rock salt lead sulphide, neutral O at an interstitial site (O_{i}), supercell size: 32 atoms by DFT (PBE) → largest displacement of a host atom 0.538 Å
TiPt2S2Se4 (space group Cm, #8), sheet, N = 2 layers by rev-vdW-DF2 (remark: doubtful) → electron affinity 5.34 eV
Hf2V2CN3 (space group C2/m), (010) surface, 7.7 Å film by r2SCAN meta-GGA → D(E) averaged from about 0.2 eV below to about 0.2 eV above E_F 0.608 states/eV per atom
CSi3 (space group R-3) by r2SCAN meta-GGA (remark: doubtful) → D(E) averaged from about 0.4 eV below to about 0.4 eV above E_F 0.125 states/eV per atom
ordered In0.5Al0.5Sb0.5As0.5(11-20) (space group P3m1, #156), slab thickness = 19.7 Å by DFT (PBEsol) → VBM depth below vacuum 4.82 eV
CaH2O2 (space group P-3m1), N substituting for O, 1 in 12 by r2SCAN+rVV10 → net spin magnetic moment per cell 1 Bohr magnetons, highest spin moment of any atom 0.613 Bohr magnetons
NiCuAl2 (space group P4/mmm) by DFT (PBE) → formation enthalpy -0.44 eV/atom
ZrSi2 (zirconium disilicide) (space group Fddd, #70), (001) slab, slab thickness = 4.5 Å by RPBE (remark: doubtful: it includes the strain energy of another functional's geometry) → surface energy γ 1.47 J/m²